formula, space group, system, method, result
Pb2GeSn, "R3m, rhombohedral", -, DFT-PBEsol, density of electronic states g(E) within roughly 0.4 eV on either side of the Fermi level 0.223 states/eV per atom
WGeSi, "C2/m, monoclinic", "Sb_{Ge} center, 1-in-12 replacement", DFT-PBE, density of electronic states g(E) within roughly 0.4 eV on either side of the Fermi level 0.209 states/eV per atom
trigonal platinum dibismuthide, "P31m, trigonal", -, DFT-r2SCAN, density of electronic states g(E) within roughly 0.4 eV on either side of the Fermi level 0.383 states/eV per atom
AgTaS3, "Cmcm, orthorhombic", "neutral Ag_{Ta} center, 30-atom simulation cell", DFT-r2SCAN, density of electronic states g(E) within roughly 0.4 eV on either side of the Fermi level 0.201 states/eV per atom
Pd2GeSi, "Pmc21, orthorhombic", -, DFT-PBEsol, density of electronic states g(E) within roughly 0.4 eV on either side of the Fermi level 0.261 states/eV per atom
In6PAs3Sb2, "P3m1, trigonal", -, DFT-PBE, density of electronic states g(E) within roughly 0.4 eV on either side of the Fermi level 0.477 states/eV per atom; arithmetic mean of the Voigt and Reuss shear moduli 23.67 GPa; E_Hill 62.18 GPa; elastic stiffness coefficient c11 87.84 GPa; elastic stiffness coefficient c12 39.48 GPa; elastic stiffness coefficient c13 42.01 GPa
W4Ge3Si5, "Cm, monoclinic", "vanadium atom occupying a W lattice site (site 2 of 4), 1-in-12 replacement", optB88-vdW, density of electronic states g(E) within roughly 0.4 eV on either side of the Fermi level 0.203 states/eV per atom
diamond-cubic germanium, "Fd-3m, cubic", "As_{Ge} center, 12.5% As doping", AM05, density of electronic states g(E) within roughly 0.4 eV on either side of the Fermi level 0.311 states/eV per atom